First-principles data

Formula, Space group, System, Functional, Work function [eV]
orthorhombic Al₆Cu₅Ni, #65, "(010) face, t_film = 6.2 Å", r²SCAN, 4.71